| crystal | functional | remark | average Z*(As) [e] | average Z*(S) [e] | average Z*(Se) [e] |
|---|---|---|---|---|---|
| a-As$_{5}$Se$_{68}$S$_{27}$ | r²SCAN+rVV10 | a learned potential made the glass | 1.58 | -0.26 | 0.00 |